Computed values

Q: What does r²SCAN give for Rb3NbSe3Te (Cm) (Cm order with 53% unlike pairs)?
A: The calculated band gap E_g is 2.1 eV.

Task: estimate the MS0 result for Fe2TlTe3 (Cmcm) (spins parallel).
Answer: calculated band gap E_g 0.0 eV

Q: What does HSE06 give for MnFe5Ga4 (P4/mmm, no. 123) (remark: doubtful: the cell isn't fully relaxed)?
A: The calculated band gap E_g is 0.0 eV.

Q: What does HISS give for CoSn4 (P4/nbm, no. 125)?
A: The calculated band gap E_g is 0.0 eV.